Simulation summary

At the PBEsol ΔSCF on r²SCAN+rVV10 geometries level, a surface Ni atom (bonded to 6 Al and 4 Ni, and to I of the adsorbate; level with the adsorbate-free surface's top heavy atom) beside intact adsorbed SiI4 on bare NiAl(110) (coverage 1.08 per nm²) (remark: its lab check passed, but had no case like this; at best metastable, as a reacted form is lower) shows a Ni 2p3/2 BE (vs. EF, one-point calibration to experiment) of 852.61 eV and a Ni 2p3/2 core-level shift with respect to the substrate line of -0.26 eV.
At the rev-vdW-DF2 level, the band of the symmetric C-H stretch of CH3 bonded to C (2 modes per cell) at the reacting site after the step O-H* + Hf(MeCp)2Me(OMe) → O-Hf(MeCp)2(OMe)* + CH4 on α-cristobalite SiO2(101) with 4.9 single silanols per nm² (1.6 nm² cell) (remark: such values missed their lab check in r2SCAN+rVV10; the product may have lower forms) shows an intensity-weighted harmonic frequency ΣI_iω_i/ΣI_i of 2940 cm⁻¹.
According to r²SCAN + harmonic transition-state theory, an O vacancy near the interface of amorphous HfO2 on amorphous InGa3Zn2O8 (6.3 Å into the amorphous InGa3Zn2O8 from interface 1, total charge +2, reaction: H in the O vacancy + H on a nearby anion → the vacancy + H2) (remark: one path at one site in one model; the H2 is bound to the site; a doubtful saddle; no saddle lies above both ends; only H's modes are counted; no tunnelling; not checked against measurements) has a hydrogen/deuterium rate ratio of the forward reaction at 125 °C of 1.9 and a hydrogen/deuterium rate ratio of the forward reaction at 400 °C of 1.3.
At the harmonic transition-state theory on rev-vdW-DF2 level, Al(Me-amd)I2* → Al(Me-amd)I* + I* on the Al/Sc-terminated Al3Sc(111) surface (Me-amd: N,N'-dimethylacetamidinate) (remark: this method missed its lab check on barriers; an adsorbate has partly split) shows a lg(k_fwd/s⁻¹) at 200 °C of 11.3, a lg(k_fwd/s⁻¹) at 300 °C of 11.5 and a lg(k_fwd/s⁻¹) at 400 °C of 11.6.
At the r²SCAN+rVV10 level, (001)-oriented polar orthorhombic Hf0.5Zr0.5O2 (space group Pca2_1) between short-circuited (110)-oriented molybdenum electrodes (film: ordered alloy of 8 cation planes, electrodes: bcc Mo strained to the film, interfaces: abrupt, single domain, P reference: cubic fluorite, added O at top interface: 1/2 per outermost cation, P direction: away from top interface) (remark: not checked against measurements; includes any change in the interface's reconstruction) shows an energy relative to the stoichiometric interface (O2 reference at 0 K, uncorrected) of -4.28 eV per O added.
At the r²SCAN level, a Ga atom (bonded to 4 O; to 5 O without the defect; 2.34 Å from the defect) at interstitial H (charge +1; as a hydroxyl; nearest metals Ga at 2.3 Å, Ga at 2.3 Å, Ga at 2.5 Å, Ga at 2.9 Å and In at 3.2 Å) in indium gallium oxide (amorphous, 1 In per 1 Ga) (remark: not checked against measurements; a learned potential made the glass; without the cell's charged background, about 0.2 eV higher per unit of positive charge; with the core hole its sign may differ) shows an initial-state ΔBE(Ga 1s) vs. the Ga mean in the defect-free film of 0.19 eV and a defect-induced initial-state shift in the Ga 1s binding energy of the same atom of 0.45 eV.
According to scalar-relativistic ωB97M-V, an isolated pair of neutral C and Pd atoms (lowest electronic state found, relative to the separate atoms) (remark: not checked against measurements) has an energy relative to the separated atoms at R = 1 Å of 29.61 eV, an energy relative to the separated atoms at R = 1.1 Å of 15.43 eV, an energy relative to the separated atoms at R = 1.2 Å of 7.196 eV, an energy relative to the separated atoms at R = 1.3 Å of 2.404 eV, an energy relative to the separated atoms at R = 1.4 Å of -0.320 eV and an energy relative to the separated atoms at R = 1.5 Å of -1.778 eV.
At the RPBE//r²SCAN+rVV10 level, the etch step (*Si)2SiCl2 + Cl2(g) → (*Si)SiCl3 + *SiCl (Cl2 breaking the Si-Si back bond; once the site has reacted with 1 Cl2) on (2×1)-reconstructed Si(100) carrying one Cl on every dimer atom (1.18 nm^2 surface supercell) (remark: r2SCAN+rVV10 missed its lab check on barriers; a lower path may exist; includes the strain of a crowded layer) shows a barrier height measured from the adsorbed state of 1.16 eV, a ΔETS (relative to the separated reactants) of 1.30 eV, a transition-state energy relative to the final state, ETS − EFS of 2.78 eV and an effective activation energy Ea,eff (largest uphill climb from any state to a later one) of 1.30 eV.
At the r²SCAN level, Pd substituting for Al in α-Al2O3 (R-3c) (lowest formation energy configuration for each q) (remark: not checked against measurements) shows a lowest principal elastic dipole moment at charge +1 and EF = Ev (positive sign: defect expands the lattice) of 6.6 eV, an intermediate principal value of the elastic dipole tensor (positive = expansive) for charge state +1, Fermi level at the VBM of 6.6 eV and a largest principal value of the elastic dipole tensor in charge state +1 with the Fermi level at the VBM (positive for lattice expansion) of 13.8 eV.
According to ωB97M-V/SMD//B3LYP-D4 with 12 explicit outer waters, [Al(C7H4O3)(H2O)4]+ in water (octahedral, singlet, ligand bound by 1 carboxyl O and 1 phenolic O; ligand, in any protonation state: salicylate) has a sum of IAO charges on the outer-shell water molecules of 0.48 e.
At the HSE06-D3(BJ)//r²SCAN+rVV10 level, the reaction O-H* + Ru(PhEt)(Et-chd) → O-Ru(PhEt)(Et-chd·H)* (Ru(PhEt)(Et-chd) = (1-ethyl-1,4-cyclohexadiene)(ethylbenzene)ruthenium) on hydroxylated m-ZrO2(-111) with 4.5 bridging OH/nm² (simulation cell cross-section 1.33 nm²) (remark: r2SCAN+rVV10 missed its lab check on barriers; a lower path may exist) shows a barrier height measured from the adsorbed state of 1.47 eV and a saddle-point energy relative to the isolated reactants of 0.12 eV.
At the r²SCAN+rVV10//rev-vdW-DF2 level, O2_ads → 2 O_ads on Ir(111) (CH2CHCH2 precoverage = 1.9 nm⁻²) (cell cross-section 1.03 nm^2) (remark: the same calculation in rev-vdW-DF2 missed its lab check on clean surfaces' barriers; any barrier to entering the layer is left out) shows an Ea,app (from the gas-phase reactant) of -1.54 eV.